compound & case & functional & remark & ²H quadrupolar coupling constant (C_Q) [MHz] & asymmetry parameter η of the electric field gradient tensor \\
\hline
amorphous InGaZnO4 & H atom (neighbours Zn at 1.75 Å (which has 4 O), In at 1.85 Å (4 O); nearest O at 2.37 and 2.67 Å) at interstitial H (charge -1; as H on metal; nearest metals Zn at 1.8 Å, In at 1.8 Å, In at 2.6 Å, In at 3.2 Å and Ga at 3.3 Å) & r²SCAN & such values missed their lab check, which had only other elements; a learned potential made the glass; usually not the lowest form at this charge; includes a lasting rearrangement of the glass & 0.048 & 0.66 \\